Lu₂Ir₅B₄ [Fmmm, No. 69] was studied in SOGGA11, where its formation energy from the elements equals -0.7 eV per atom.
CaMgAg₃AuIn₂ [R3m, No. 160] (R3m ordering, 50% unlike pairs) was studied in GGA-PBEsol, where its average DOS within approximately ±0.4 eV of the Fermi level equals 0.322 states/eV per atom.
Within PET-OMat-S+D3(BJ) (machine-learned potential), HfSn₃S₈ [P3m1, No. 156] is found to have a bulk modulus K of 37 GPa.
Y2ScAlN4 [C2/m] (+2% uniaxial strain along [010]) was studied in HSE, where its calculated minimum direct energy gap equals 2.396 eV.
Fe₂Ni [P3̄m1, No. 164] (biaxially strained by -2% in the (112̄0) plane) was studied in EAM (force field), where its cell volume per atom equals 11 Å³ per atom.
TaNb₆ [I4/mmm, No. 139] (under biaxial strain of +2.4% in the (001) plane, other dimensions fixed) was studied in MACE-MPA-0 (machine-learned potential), where its strain energy E_s equals 21.67 meV per atom and its avg. in-plane stress (+ = tension) equals 7.356 GPa.
SiPd₂ [I4/mmm, No. 139] ([100], [001] shear strain component = +3.38%) was studied in LDA+SOC, where its average DOS within approximately ±0.2 eV of the Fermi level equals 0.362 states/eV per atom.
Within MACE-MPA-0 (machine-learned potential), TiCo [Pm3̄m, No. 221] (biaxially strained by +2% in the (110) plane) is found to have a strain energy E_s of 6.344 meV per atom and an avg. in-plane stress (+ = tension) of 3.705 GPa.
Within HSE, VHfS₂Se₂ [C2/m, No. 12] is found to have a magnetization M of 0.2 μ_B/atom.
MnIrZn₄ [C2/m, No. 12] (+0.5% [100] uniaxial strain) was studied in SevenNet-0 (machine-learned potential), where its cell volume per atom equals 14 Å³ per atom.
Within r²SCAN, Ga₂F₃ [C2/m, No. 12] is found to have a density of 4.585 g/cm³, an avg. NN distance r_NN of 2.035 angstrom, an a of 14.26 angstrom and a lattice constant b of 3.972 angstrom.
Cr₂CoGe [P4/mmm, No. 123] was studied in HSE, where its cell volume per atom equals 11 Å³ per atom.